Calculations on glassy Si0.493B0.288N0.219:H (27 at.% H, mass density 2.011 g cm⁻³) with r²SCAN+rVV10 (remark: a learned potential made the glass) yield a pressure in the simulation cell of 0.8 GPa.
Calculations on glassy Te-Se-Sb (37 at.% Se and 9 at.% Sb, balance Te) with r²SCAN+rVV10 (remark: a learned potential made the glass; this method failed its lab check; its conductivities tend to be low) yield an Allen-Feldman thermal conductivity at 100 K of 0.135 W/m-K, an Allen-Feldman thermal conductivity at 150 K of 0.140 W/m-K, an Allen-Feldman thermal conductivity at 200 K of 0.142 W/m-K, an Allen-Feldman thermal conductivity at 250 K of 0.143 W/m-K, an Allen-Feldman thermal conductivity at 400 K of 0.144 W/m-K and an Allen-Feldman thermal conductivity at 500 K of 0.144 W/m-K.